DFT results

[r2SCAN+D3(BJ)-ATM] Ta12S12AsSe11 [P31m, No. 157] (remark: doubtful): density of states within about 0.4 eV of the Fermi level = 0.634 states/eV per atom
[r2SCAN] PdNiSi [P-62m, No. 189], platinum substituting for palladium, doped with 11.1% platinum: density of states within about 0.4 eV of the Fermi level = 0.232 states/eV per atom
[AM05] RhTe2 [Pa-3, No. 205], phosphorus substituting for tellurium, substituted fraction x = 1/16: density of states within about 0.4 eV of the Fermi level = 0.594 states/eV per atom
[BLYP] Fe3Co2Pt [P2/m, No. 10]: density of states within about 0.4 eV of the Fermi level = 1.020 states/eV per atom, spin polarisation near the Fermi level = -63.09 %, largest spin moment on one atom = 2.770 μB
[PBE] fcc La: density of states within about 0.4 eV of the Fermi level = 1.449 states/eV per atom
[PBE] VCo4Ni3Si4 [Pm], Al substituting for Ni (site 2 of 3), 1 in 6: density of states within about 0.4 eV of the Fermi level = 0.752 states/eV per atom
[LAK] lonsdaleite-type Sn, substitutional arsenic, doped with 25% arsenic (remark: doubtful): density of states within about 0.4 eV of the Fermi level = 0.325 states/eV per atom
[PBEsol] Ta2NbN3 [Cm, No. 8], carbon substituting for nitrogen (next to 1 Nb and 5 Ta), doped with 16.7% carbon (remark: doubtful): density of states within about 0.4 eV of the Fermi level = 0.279 states/eV per atom
[LDA] YAl2 [I4_1/amd, No. 141] (remark: doubtful): density of states within about 0.4 eV of the Fermi level = 0.523 states/eV per atom
[PBE+D3(BJ)] Sb4P3Cl3 [Pm, No. 6], sulfur substituting for chlorine (site 6 of 6), doped with 8.33% sulfur: density of states within about 0.4 eV of the Fermi level = 0.164 states/eV per atom
[rVV10] IrPt2PdSi4 [Pm, No. 6], biaxially strained by +2% in the ordered crystal's own (001) plane: density of states within about 0.4 eV of the Fermi level = 0.242 states/eV per atom
[LDA] AgAl [R-3m] (remark: doubtful): density of states within about 0.4 eV of the Fermi level = 0.347 states/eV per atom